First-principles data

We ran HSE06 on r²SCAN geometries on a Ga atom (neighbours O at 1.84, 1.86, 1.88 and 1.88 Å; nearest metal In at 2.93 Å; 2.84 Å from the defect) at interstitial H (charge +1; as a hydroxyl; nearest metals Ga at 2.5 Å, Zn at 2.5 Å, Zn at 2.7 Å, Ga at 2.7 Å and Ga at 2.8 Å) in amorphous InGaZnO4 (remark: such values missed their lab check; a learned potential made the glass; includes a lasting rearrangement of the glass) and found that its quadrupole interaction constant C_Q of the ⁷¹Ga nucleus is 19.3 MHz and its EFG asymmetry parameter η is 0.46.